Calculated properties

crystal	symmetry	method	result
cubic mercury difluoride	Fm$\bar{3}$m	r²SCAN+rVV10	net magnetization 0.00 μ_B/atom
orthorhombic Au$_2$Ga$_2$Li	Pmmn	r²SCAN+rVV10	spin polarization of the current (negative for minority spin) 0.00 %; rms Fermi velocity 10.27 10⁵ m/s; smallest unscreened plasma frequency for any polarisation direction 5.79 eV; resistivity–MFP product 10.5 10⁻¹⁶ Ω m²; resistivity × electron MFP, best axis 8.4 10⁻¹⁶ Ω m²; resistivity scaling figure of merit ρ$_0$ × λ (worst axis) 15.9 10⁻¹⁶ Ω m²